Simulation summary

crystal, space group, case, method, remark, result
La2Ni3Ge (11-20), P-6m2, slab thickness = 4.1 Å, r2SCAN+rVV10, -, density of electronic states g(E) within roughly 0.2 eV on either side of the Fermi level 0.809 states/eV per atom
Y2AuAg3 (110), P4mm, slab thickness = 5.2 Å, DFT (PBEsol), -, density of electronic states g(E) within roughly 0.2 eV on either side of the Fermi level 0.874 states/eV per atom
LaNi4Si2 (101), I4/mcm, slab thickness = 12.8 Å, HSEsol, -, density of electronic states g(E) within roughly 0.2 eV on either side of the Fermi level 0.442 states/eV per atom
PtCu4 (110), I4/mmm, slab thickness = 7.7 Å, BEEF-vdW, -, density of electronic states g(E) within roughly 0.2 eV on either side of the Fermi level 0.377 states/eV per atom
La3Ir2PtSn3 (10-10), P-62m, slab thickness = 6.5 Å, r2SCAN+SOC, -, density of electronic states g(E) within roughly 0.2 eV on either side of the Fermi level 0.564 states/eV per atom
RhO2, Pa-3, "(111) surface, 8.3 Å film", r2SCAN meta-GGA, -, density of electronic states g(E) within roughly 0.2 eV on either side of the Fermi level 0.766 states/eV per atom
CoCu2Al4, C2/m, -, r2SCAN+rVV10, -, density of electronic states g(E) within roughly 0.2 eV on either side of the Fermi level 0.456 states/eV per atom
Y2ScCu3 (101), P4/mmm, slab thickness = 9.6 Å, HSE06 hybrid DFT, -, density of electronic states g(E) within roughly 0.2 eV on either side of the Fermi level 0.557 states/eV per atom
Mo2Al, P-3m1, "(10-11) surface, 4.4 Å film", r2SCAN+SOC, -, density of electronic states g(E) within roughly 0.2 eV on either side of the Fermi level 0.852 states/eV per atom
VNiGe, P21/m, "(010) surface, 6.1 Å film", DFT (PBEsol), -, density of electronic states g(E) within roughly 0.2 eV on either side of the Fermi level 0.955 states/eV per atom
FeCoGaSi (110), F-43m, slab thickness = 7.9 Å, DFT-LDA, -, density of electronic states g(E) within roughly 0.2 eV on either side of the Fermi level 0.780 states/eV per atom
Sc3NiAl3Si2 (10-10), P-62m, slab thickness = 11.3 Å, HISS, -, density of electronic states g(E) within roughly 0.2 eV on either side of the Fermi level 0.197 states/eV per atom
FeCo3Ge, Cmcm, -, DFT (PBEsol), -, density of electronic states g(E) within roughly 0.2 eV on either side of the Fermi level 0.705 states/eV per atom; spin polarization P close to the Fermi level -33.82 %; largest atomic spin magnetic moment 2.687 μ_B
Nb5Ir4Rh (101), P4/mmm, slab thickness = 5.6 Å, HSE06 hybrid DFT, -, density of electronic states g(E) within roughly 0.2 eV on either side of the Fermi level 0.606 states/eV per atom
MgSc2Au4In, -, "(11-20) film, around 12 Å thick, {110} surface in the parent cubic setting, substitutional Al on the outermost In sites", HSE06 hybrid DFT, -, density of electronic states g(E) within roughly 0.2 eV on either side of the Fermi level 0.403 states/eV per atom
BaCaPt (101), P4/nmm, slab thickness = 12.2 Å, DFT (PBEsol), doubtful, density of electronic states g(E) within roughly 0.2 eV on either side of the Fermi level 0.491 states/eV per atom
Sc3Ir2Ga4, -, "(001) film, slab thickness of about 14 Å, surface indexed in the ordered cell", v2-sregTM, -, density of electronic states g(E) within roughly 0.2 eV on either side of the Fermi level 0.560 states/eV per atom
Y2Ni6B (111), Fm-3m, slab thickness = 4.5 Å, HSE06 hybrid DFT, -, density of electronic states g(E) within roughly 0.2 eV on either side of the Fermi level 0.346 states/eV per atom
GdPtP, -, "(11-20) film, roughly 10 angstroms thick", HSE06 hybrid DFT, -, density of electronic states g(E) within roughly 0.2 eV on either side of the Fermi level 0.198 states/eV per atom; spin polarization P close to the Fermi level 11.28 %; largest atomic spin magnetic moment 7.125 μ_B
Ti2Ge (001), I4/mmm, slab thickness = 14.3 Å, r2SCAN+SOC, -, density of electronic states g(E) within roughly 0.2 eV on either side of the Fermi level 1.083 states/eV per atom
Ru5Pt2 (010), Immm, slab thickness = 7.6 Å, vdW-DF, -, density of electronic states g(E) within roughly 0.2 eV on either side of the Fermi level 1.273 states/eV per atom
Y3GaSe2 (010), Immm, slab thickness = 11.5 Å, DFT (PBEsol), -, density of electronic states g(E) within roughly 0.2 eV on either side of the Fermi level 0.316 states/eV per atom
HfAu5 (010), C2/m, slab thickness = 7.9 Å, r2SCAN meta-GGA, doubtful, density of electronic states g(E) within roughly 0.2 eV on either side of the Fermi level 0.434 states/eV per atom
VCr8 (100), I4/mmm, slab thickness = 4.2 Å, r2SCAN meta-GGA, "doubtful: the cells may be in different spin or electronic states, so their differences needn't come from the stated change", density of electronic states g(E) within roughly 0.2 eV on either side of the Fermi level 0.750 states/eV per atom
Sc2N, P63mc, "(11-20) surface, 4.8 Å film", HISS, -, density of electronic states g(E) within roughly 0.2 eV on either side of the Fermi level 0.568 states/eV per atom
VHf2TaC4 (11-20), R-3m, slab thickness = 4.7 Å, HLE17, -, density of electronic states g(E) within roughly 0.2 eV on either side of the Fermi level 0.475 states/eV per atom
Rh4Pt5, -, "(110) film, approximately 12 Å thick, {100} in cubic notation", MS1, -, density of electronic states g(E) within roughly 0.2 eV on either side of the Fermi level 1.661 states/eV per atom
Au3Al2 (100), Pnma, slab thickness = 6.0 Å, DFT (PBEsol), -, density of electronic states g(E) within roughly 0.2 eV on either side of the Fermi level 0.393 states/eV per atom
Ti2W, I4/mmm, "(110) surface, 11.3 Å film", HSE06 hybrid DFT, -, density of electronic states g(E) within roughly 0.2 eV on either side of the Fermi level 0.995 states/eV per atom
Ti3MoCo2, -, "(101) film, about 9 Å thick ({310} on the underlying cubic axes), with Rh for the outermost Co", DFT (PBEsol), -, density of electronic states g(E) within roughly 0.2 eV on either side of the Fermi level 1.061 states/eV per atom; spin polarization P close to the Fermi level 6.25 %; largest atomic spin magnetic moment 0.650 μ_B
Ca3Ir2B, C2/c, "(100) surface, 4.5 Å film", r2SCAN meta-GGA, -, density of electronic states g(E) within roughly 0.2 eV on either side of the Fermi level 0.431 states/eV per atom
HfSi2, P6222, -, DFT (PBEsol), -, density of electronic states g(E) within roughly 0.2 eV on either side of the Fermi level 0.353 states/eV per atom